PBEsol run on CoNiGeSi [Pmc2₁] finished: lowest optical phonon at the zone centre (negative if imaginary) = 125.6 cm⁻¹
PBE run on ordered Ba₁.₅Sr₀.₅CaMoO₆ [P4̄m2] (remark: doubtful) finished: hole mass (harmonic mean over directions) = 1.797 m_e
PBEsol run on BeCdSSe(112̄0) [R3m], d_slab = 3.9 Å finished: surface energy = 0.32 J/m2
LDA run on ordered Cs₀.₅Rb₀.₅Cl [P4/mmm] finished: volume = 29.3 Å³/atom
PBE run on ordered Si₀.₂₅Ge₁.₇₅Mo [Pm] finished: density of states within about 0.4 eV of the Fermi level = 0.139 states/eV per atom
PBE run on In6AlGaP8 [P1] finished: formation energy = -0.28 eV/atom
r2SCAN run on rock-salt ZrP, neutral point defect V_Zr, 32-atom host supercell, P-rich regime (remark: doubtful) finished: formation energy = 0.01 eV
HSE06@PBE run on ordered Ge₀.₅Si₀.₅O₂ [I4₁md] finished: calculated smallest direct gap = 4.854 eV
r2SCAN+D3(BJ)-ATM run on ordered Mg₀.₅Zn₀.₅O(112̄0) [R3̄m], d_slab = 6.0 Å finished: ionization potential = 5.03 eV
MACE-MPA-0 (machine-learned potential) run on rutile GeO2 [P42/mnm], (100) surface, 20.1 Å film finished: surface energy = 0.89 J/m2
PBE run on γ-CaSO₄ [P6₂22], neutral point defect V_Ca, 36 atoms/cell finished: net spin moment of the cell = 2 μB, largest spin moment on one atom = 0.222 μB
PBEsol run on B₄Sb₃As [P4̄3m] finished: shear modulus (Hill average) = 93.89 GPa, Young's modulus (Hill average) = 220.2 GPa, energy of mixing from BSb and BAs in the F-43m structure = 41.09 meV/atom, Poisson's ratio (Hill average) = 0.173, Vickers hardness (empirical estimate) = 14.18 GPa, longitudinal speed of sound in a polycrystal = 6.293 km/s
PBE run on hP12-WB₂ finished: density of states within about 0.4 eV of the Fermi level = 0.280 states/eV per atom
vdW-DF2 run on double perovskite Cs₂AgInF₆ [Fm3̄m], point defect O_F, 16.7% O doping finished: net spin moment of the cell = 0.999 μB, largest spin moment on one atom = 0.482 μB
PBEsol run on TaNb3 [Fm-3m], (110) surface, 6.9 Å film finished: density of states within about 0.2 eV of the Fermi level = 1.336 states/eV per atom
PBE+D4 run on A7 Sb(112̄0), d_slab = 13.1 Å (remark: doubtful: it includes the strain energy of another functional's geometry) finished: surface energy = 0.69 J/m2
PBE run on Ca2Ir2S5O [Amm2] finished: formation energy = -1.02 eV/atom
PBE run on Pb2SSe [R-3m], neutral S-on-Se antisite, 28-atom cell finished: mean outward shift of the defect site's first shell of neighbours = -0.056 Å, largest shift of a host atom = 0.056 Å
PBEsol run on InAl₃AsBi₃(010) [Cm], d_slab = 6.6 Å finished: work function = 4.69 eV
optB88-vdW run on ordered Ti₀.₅Zr₀.₅N(110) [P4/mmm], d_slab = 4.4 Å finished: work function = 2.77 eV
PBEsol run on Ti4Pt4Si3Ge [P-43m] finished: density = 9.312 g/cm³, mean distance to the nearest neighbour = 2.526 Å, lattice constant a = 5.860 Å, mean distance from Ge to its 4 nearest neighbours = 2.571 Å, mean distance from Si to its 4 nearest neighbours = 2.527 Å
WC run on CoCuAl(110) [I4mm], d_slab = 4.0 Å finished: magnetic moment = 0.36 μB/atom
MACE-MPA-0 (machine-learned potential) run on Al2NP [P3m1] finished: volume = 15.2 Å³/atom
PBEsol run on zinc-blende InSb [F-43m], (110) surface, 7.0 Å film finished: calculated smallest direct gap = 0.850 eV [measured: bulk InSb (ZnS type, F-43m): band gap 0.17 eV (298 K)]
LDA run on NiSe [P4/nmm] (remark: doubtful: it includes the strain energy of another functional's geometry) finished: formation energy = -0.19 eV/atom [measured: NiSe (phase not stated): formation enthalpy -74.9 kJ/mol (298 K)]
PBE run on Fe₂PtNi₉ [P3̄m1] finished: formation energy = -0.07 eV/atom
PBE run on VW₂N₃ [Amm2], neutral point defect v_N (next to 6 W), 30-atom supercell, elemental reference states finished: formation energy = 0.05 eV
PBE run on TaVO5 [Pmn21], (100) surface, 3.8 Å film finished: mean distance to the nearest neighbour = 1.760 Å, distance between the film's outermost nuclei = 2.662 Å, shortest distance between two atoms = 1.621 Å
PBEsol run on CuInSe2 [P-4m2], neutral In vacancy, 32-atom cell finished: mean outward shift of the defect site's first shell of neighbours = -0.199 Å, largest shift of a host atom = 0.202 Å
RPBE run on ZrTiSi4 [F222], (110) surface, 4.3 Å film (remark: doubtful: it includes the strain energy of another functional's geometry) finished: surface energy = 1.57 J/m2
PBEsol run on HfNF(110) [F4̄3m], d_slab = 5.4 Å finished: mean distance to the nearest neighbour = 2.155 Å, distance between the film's outermost nuclei = 4.858 Å, shortest distance between two atoms = 2.093 Å
LDA run on ordered Sn₀.₂₅Ge₀.₇₅ [Pmn2₁], point defect B_Ge (next to 4 Ge), 4.17% B doping finished: lattice constant a = 4.059 Å, lattice constant b = 8.182 Å, lattice constant c = 5.791 Å, mean distance from the doped site to its 4 nearest neighbours = 2.119 Å, change in volume per atom = -3.365 %